Crystal	Space group	Case	Functional	Result
tetragonal Ge1 P1 V1	#129	on the lattice of TaGeP	DFT-r2SCAN	mean distance to the nearest neighbour 2.531 Å; mean distance from the V site to its 9 nearest neighbours 2.690 Å
monoclinic Bi2 O1 Se2	#12	on the lattice of Bi2OS2	r2SCAN+D3(BJ)	mean distance to the nearest neighbour 2.469 Å; mean distance from the Se site to its first shell of neighbours 2.781 Å
tetragonal Li1 Mo1 Ta2	#123	on the lattice of Ta2MoZn	DFT-r2SCAN	mean distance to the nearest neighbour 2.765 Å; mean distance from the Li site to its 14 nearest neighbours 2.959 Å
tetragonal Al1 Ge1 Mn1	#129	on the lattice of MnCoAl	DFT-PBEsol	mean distance to the nearest neighbour 2.389 Å; mean distance from the Ge site to its 14 nearest neighbours 2.723 Å
trigonal Al3 In1 N6 Sc2	#156	on the lattice of Sc2GaAl3N6	DFT-r2SCAN	mean distance to the nearest neighbour 2.090 Å; mean distance from the In site to its 6 nearest neighbours 2.228 Å
NbPtGa	F-43m	+2% uniaxial strain along [001], other dimensions held	DFT-r2SCAN	mean distance to the nearest neighbour 2.627 Å; shortest distance from Ga to its first shell of neighbours 2.627 Å; longest distance from Ga to its first shell of neighbours 2.627 Å
cubic Co3 Si1	#221	+1.5% biaxial strain in the (111) plane, other dimensions held	DFT-r2SCAN	mean distance to the nearest neighbour 2.499 Å; shortest distance from Co to its first shell of neighbours 2.499 Å; longest distance from Co to its first shell of neighbours 2.524 Å
cubic Mn1 Rh2 Sb1	#225	on the lattice of MnCo2Sb	DFT-r2SCAN	mean distance to the nearest neighbour 2.587 Å; mean distance from the Rh site to its 8 nearest neighbours 2.587 Å